Calculated properties

| Crystal | System | Method | Remark | Result |
|---|---|---|---|---|
| amorphous Si3N4 with 4.3×10¹⁴ cm⁻² NH2 and 4.3×10¹⁴ cm⁻² NH | reaction N-H* + Si(nBu)(OH)3 → N-Si(nBu)(OH)2* + H2O (Si(nBu)(OH)3 = butyltrihydroxysilane), 1.16 nm² cell, gas at 10 Pa | transition-state theory on rev-vdW-DF2//r2SCAN+rVV10 | this method missed its lab check on sticking probabilities; its edge-sharing tetrahedra may be unusually reactive; one patch of a glass that a learned potential made; the slab has a lower form; with estimated vibrations | log10 of the net rate per site in s⁻¹, ignoring competing reactions (150 °C) -6.8; log10 of the net rate per site in s⁻¹, ignoring competing reactions (250 °C) -6.2; log10 of the net rate per site in s⁻¹, ignoring competing reactions (350 °C) -5.8; log10 of the net rate per site in s⁻¹, ignoring competing reactions (450 °C) -5.6 |
| amorphous SiO2 surface bearing 4.1 OH groups per nm² | reaction O-H* + HfCpCl3 → O-Hf(C5H5)Cl2* + HCl (HfCpCl3 = trichloro(cyclopentadienyl)hafnium), 1.45 nm² cell, gas at 10 Pa | transition-state theory on r2SCAN+rVV10 | this method missed its lab check on sticking probabilities; a lower path may exist; one patch of a glass that a learned potential made; the slab has a lower form | log10 of the net rate per site in s⁻¹, ignoring competing reactions (150 °C) 2.9; log10 of the net rate per site in s⁻¹, ignoring competing reactions (250 °C) 1.9; log10 of the net rate per site in s⁻¹, ignoring competing reactions (350 °C) 1.2; log10 of the net rate per site in s⁻¹, ignoring competing reactions (450 °C) 0.7 |
| amorphous Al2O3 surface bearing 7.2 OH groups per nm² | reaction O-[C2H5]* + MoCl5 → O-MoCl4* + [C2H5]Cl at a full inhibitor layer of iodoethane (bound by EtI + H* → C2H5* + HI; 4.5 per nm²), 1.11 nm² cell, gas at 10 Pa | transition-state theory on optB88-vdW//r2SCAN+rVV10 | not checked against measurements; from a constrained structure, not a true saddle; one patch of a glass that a learned potential made; the slab has a lower form; with estimated vibrations | log10 of the net rate per site in s⁻¹, ignoring competing reactions (250 °C) -17.4; log10 of the net rate per site in s⁻¹, ignoring competing reactions (400 °C) -14.0; log10 of the net rate per site in s⁻¹, ignoring competing reactions (550 °C) -11.9 |
| bare W(110) slab | reaction HfCp(NMe2)3 → Hf(C5H5)(NMe2)2* + NMe2* (HfCp(NMe2)3 = (cyclopentadienyl)tris(dimethylamido)hafnium) at a full inhibitor layer of hexanethiol (bound by HexSH → C6H13S* + ½ H2; 6.1 per nm²), 1.48 nm² cell, gas at 10 Pa | transition-state theory on rev-vdW-DF2//r2SCAN+rVV10 | not checked against measurements; a structure isn't fully relaxed; a surface atom is drawn up, over an unknown barrier; from a constrained structure, not a true saddle; the final products' energy is unknown; with estimated vibrations | log10 of the net rate per site in s⁻¹, ignoring competing reactions (150 °C) -127.8; log10 of the net rate per site in s⁻¹, ignoring competing reactions (250 °C) -104.7; log10 of the net rate per site in s⁻¹, ignoring competing reactions (350 °C) -89.0 |
| amorphous HfO2 surface bearing 6.7 OH groups per nm² | reaction O-H* + BuCCH → O-(BuCCH·H)* (BuCCH = 1-hexyne), 1.19 nm² cell, gas at 10 Pa | transition-state theory on r2SCAN+rVV10 | this method missed its lab check on sticking probabilities; a lower path may exist; one patch of a glass that a learned potential made | log10 of the net rate per site in s⁻¹, ignoring competing reactions (150 °C) -9.9; log10 of the net rate per site in s⁻¹, ignoring competing reactions (250 °C) -8.4; log10 of the net rate per site in s⁻¹, ignoring competing reactions (350 °C) -7.4; log10 of the net rate per site in s⁻¹, ignoring competing reactions (450 °C) -6.6 |
| bare Ru(0001) slab | reaction HfCp(NMe2)3 → C11H22HfN3* + H* (by C-H scission; HfCp(NMe2)3 = (cyclopentadienyl)tris(dimethylamido)hafnium) at a full inhibitor layer of hexanethiol (bound by HexSH → C6H13S* + ½ H2; 5.7 per nm²), less one molecule per cell,, 1.57 nm² cell, gas at 10 Pa | transition-state theory on r2SCAN+rVV10 | not checked against measurements; from a constrained structure, not a true saddle; the final products' energy is unknown; with estimated vibrations | log10 of the net rate per site in s⁻¹, ignoring competing reactions (150 °C) -54.0; log10 of the net rate per site in s⁻¹, ignoring competing reactions (250 °C) -45.1; log10 of the net rate per site in s⁻¹, ignoring competing reactions (350 °C) -38.9 |
| Cu2O(100) with 5.6×10¹⁴ cm⁻² bridging OH (copper native oxide model) | reaction O-H* + MoCl5 → O-MoCl4* + HCl, 1.43 nm² cell, gas at 10 Pa | transition-state theory on HSE06-D3(BJ)//r2SCAN+rVV10 | r2SCAN+rVV10 missed its lab check on sticking probabilities; a lower path may exist; an electron probably moves on adsorption; includes a rearrangement of the surface; its electronic state is in doubt | log10 of the net rate per site in s⁻¹, ignoring competing reactions (150 °C) 4.2; log10 of the net rate per site in s⁻¹, ignoring competing reactions (250 °C) 4.1; log10 of the net rate per site in s⁻¹, ignoring competing reactions (350 °C) 4.1; log10 of the net rate per site in s⁻¹, ignoring competing reactions (450 °C) 4.1 |
| bare Mo(110) slab | reaction Mo(PhEt)2 → C16H19Mo* + H* (by C-H scission; Mo(PhEt)2 = bis(ethylbenzene)molybdenum) at a full inhibitor layer of butylphosphonic acid (bound by BuPO3H2 → PC4H10O3* + ½ H2; 5.9 per nm²), 1.54 nm² cell, gas at 10 Pa | transition-state theory on optB88-vdW//r2SCAN+rVV10 | not checked against measurements; from a constrained structure, not a true saddle; the final products' energy is unknown; the inhibitors move aside, over an unknown barrier; with estimated vibrations | log10 of the net rate per site in s⁻¹, ignoring competing reactions (150 °C) -126.5; log10 of the net rate per site in s⁻¹, ignoring competing reactions (250 °C) -102.7; log10 of the net rate per site in s⁻¹, ignoring competing reactions (350 °C) -86.5 |
| Si(100) (2×1) reconstructed surface with every dimer atom capped by one H | reaction Si-H* + BCl3 → Si-Cl* + BHCl2, 1.18 nm² cell, gas at 10 Pa | transition-state theory on optB88-vdW//r2SCAN+rVV10 | r2SCAN+rVV10 missed its lab check on sticking probabilities | log10 of the net rate per site in s⁻¹, ignoring competing reactions (150 °C) -3.3; log10 of the net rate per site in s⁻¹, ignoring competing reactions (250 °C) -2.6; log10 of the net rate per site in s⁻¹, ignoring competing reactions (350 °C) -2.1; log10 of the net rate per site in s⁻¹, ignoring competing reactions (450 °C) -1.7 |
| amorphous MoO3 with 4.1 OH/nm² (model of the native oxide on Mo) | reaction O-H* + HfCpCl3 → O-Hf(C5H5)Cl2* + HCl (HfCpCl3 = trichloro(cyclopentadienyl)hafnium), 1.46 nm² cell, gas at 10 Pa | transition-state theory on r2SCAN+rVV10 | this method missed its lab check on sticking probabilities; one patch of a glass that a learned potential made | log10 of the net rate per site in s⁻¹, ignoring competing reactions (150 °C) 1.7; log10 of the net rate per site in s⁻¹, ignoring competing reactions (250 °C) 1.6; log10 of the net rate per site in s⁻¹, ignoring competing reactions (350 °C) 1.5; log10 of the net rate per site in s⁻¹, ignoring competing reactions (450 °C) 1.3 |
| amorphous TiO2 with 4.1 OH per nm² | reaction [C5H6N]* + Ru(tmm)(CO)3 → [C5H6N]Ru(tmm)(CO)2* + CO (Ru(tmm)(CO)3 = tricarbonyl(trimethylenemethane)ruthenium) at a full inhibitor layer of pyridine (bound by pyridine + H* → C5H6N*; 1.4 per nm²), less one molecule per cell,, 1.46 nm² cell, gas at 10 Pa | transition-state theory on optB88-vdW//r2SCAN+rVV10 | not checked against measurements; a product has no bond to the surface, and might desorb; an unconfirmed saddle; one patch of a glass that a learned potential made; with estimated vibrations | log10 of the net rate per site in s⁻¹, ignoring competing reactions (150 °C) -15.8; log10 of the net rate per site in s⁻¹, ignoring competing reactions (250 °C) -13.0; log10 of the net rate per site in s⁻¹, ignoring competing reactions (350 °C) -11.1 |
| bare Cu(111) slab | reaction Hf(OtBu)4 → C16H35HfO4* + H* (by C-H scission; Hf(OtBu)4 = tetrakis(tert-butoxo)hafnium) at a full inhibitor layer of aniline (bound by aniline → C6H6N* + ½ H2; 5.4 per nm²), less one molecule per cell,, 1.48 nm² cell, gas at 10 Pa | transition-state theory on optB88-vdW//r2SCAN+rVV10 | not checked against measurements; assumes that the H is carried off; with estimated vibrations | log10 of the net rate per site in s⁻¹, ignoring competing reactions (150 °C) -29.2; log10 of the net rate per site in s⁻¹, ignoring competing reactions (250 °C) -24.7; log10 of the net rate per site in s⁻¹, ignoring competing reactions (350 °C) -21.5 |
| amorphous Ta2O5 with 4.7 OH per nm² | reaction O-H* + MoO2(acac)2 → O-MoO2(acac)* + Hacac (MoO2(acac)2 = bis(acetylacetonato)dioxomolybdenum), 1.27 nm² cell, gas at 10 Pa | transition-state theory on ωB97M-V//r2SCAN+rVV10 | r2SCAN+rVV10 missed its lab check on sticking probabilities; a higher saddle may lie on the way; a lower path may exist; one patch of a glass that a learned potential made; the slab has a lower form | log10 of the net rate per site in s⁻¹, ignoring competing reactions (150 °C) 4.2; log10 of the net rate per site in s⁻¹, ignoring competing reactions (250 °C) 4.1; log10 of the net rate per site in s⁻¹, ignoring competing reactions (350 °C) 4.1; log10 of the net rate per site in s⁻¹, ignoring competing reactions (450 °C) 4.0 |